First-principles data

monoclinic AsP14S2 (Pc, no. 7) | HSE06 | calculated band gap 1.08 eV
trigonal HfAu8(10-13) slab (P-31m, no. 162) | r²SCAN (remark: perhaps lowered by a distortion) | surface formation energy 0.93 J/m²